Simulation summary

| formula | symmetry | system | method | wavenumber below which vibrational modes carry 50% of the heat current [cm^-1] | wavenumber below which vibrational modes carry 90% of the heat current [cm^-1] |
|---|---|---|---|---|---|
| Sc₂TeS₂ | #71 | T = 600 K | r2SCAN+rVV10 | 74 | 199 |